Calculated properties

Q: What does PBE0@PBE give for the MgSr2B2O6(100) surface [C2/m] (thickness t = 7.9 Å)?
A: The ionization potential is 6.16 eV.

Task: estimate the DFT-PBE result for CdHgZnS3 [P3m1].
Answer: calculated widest gap in the density of states around EF 0.461 eV and calculated electronic gap between occupied and empty levels 0.461 eV

Q: What does PET-OMat-S (machine-learned potential) give for the aluminum antimonide(110) surface (thickness t = 10.9 Å)?
A: The surface energy is 0.55 J m-2.

Task: estimate the r²SCAN+rVV10 result for a two-dimensional structure of ordered ThSe0.5S2.5 [Pm] (2-layer-thick film) (remark: doubtful).
Answer: ionization potential 6.38 eV